Simulation summary

formula & symmetry & case & method & remark & result & experiment \\
\hline
Ag4Br3Cl & Pm-3m & Pb at the Ag position (next to 4 Br and 2 Cl), 1 in 16 & AM05 & doubtful: it includes the strain energy of another functional's geometry & ΔE_sub 0.09 eV & - \\
Nb2AsP(0 1 0) slab & Imm2 & 11.9 Å film & r2SCAN & - & WF 4.58 eV & - \\
B20 PtAl & P213 & - & PBE & - & enthalpy of formation -1.04 eV per atom & formation enthalpy = -47.95 kcal/mol (298 K) \\
W3S4Se2 & Cm & 2D sheet, 1 layer & r2SCAN+D3(BJ) & - & average distance from each atom to its closest neighbor 2.432 angstrom; thickness t measured between outermost atomic centres 3.292 angstrom; length of lattice vector a 3.215 angstrom; b-axis lattice constant 16.69 angstrom & - \\
La2YLuO6 & P3m1 & - & HSE06@PBE & doubtful & computed Eg^dir 5.707 eV & - \\
CdInGaO4 & Imma & - & PBE & - & calculated density 6.529 g cm⁻³; average distance from each atom to its closest neighbor 2.084 angstrom; length of lattice vector a 6.267 angstrom; b-axis lattice constant 6.488 angstrom; c-axis length 9.032 angstrom; mean nearest-neighbour (NN) distance of indium for a coordination number of 6 2.193 angstrom & - \\
SrCaMg4 & P63mc & (10-10) surface, 11.0 Å film & PBEsol & - & average distance from each atom to its closest neighbor 3.255 angstrom; film thickness measured between the outermost atomic centers 9.198 angstrom; shortest interatomic distance 3.085 angstrom & - \\
L12 Fe3Pd & Pm-3m & (111) surface, 4.3 Å film & r2SCAN & - & electronic density of states near the Fermi level (within about 0.2 eV) 1.002 states/eV per atom; spin polarisation in the vicinity of the Fermi level -70.70 %; maximum site-projected spin moment 3.072 Bohr magnetons & - \\